Calculated properties

Calculations on the (110) surface of Ba2S3 in I41md (8.6 Å film) with PBE+D3(BJ) yield a VBM depth below vacuum of 4.16 eV.

With DFT (PBE), we obtain for a sheet of BiSbTe3 a VBM depth below vacuum of 5.20 eV.

Calculations on the (110) surface of CsCl in Pm-3m (11.2 Å film) with DFT (PBE) yield a VBM depth below vacuum of 5.43 eV. Experimentally, CsCl (Pm-3m) has an ionisation energy of 7.71 eV (photoelectric threshold).

Calculations on the (110) surface of diamond cubic Si in Fd-3m (5.8 Å film, hydrogen-capped) with DFT (PBEsol) yield a VBM depth below vacuum of 4.83 eV.